DFT results

ScNbP2 (No. 160) | r²SCAN | computed VBM–CBM gap: 0.0 eV
Au4AgSn3 (No. 25), +1% uniaxial strain along [001] | r²SCAN | computed VBM–CBM gap: 0.0 eV